First-principles data

compound; symmetry; theory; formation energy [eV per atom]
Rb3Fe4F13; I4/mmm, no. 139; r2SCAN; -2.65
Y2InAs; I41/amd; r2SCAN; -0.96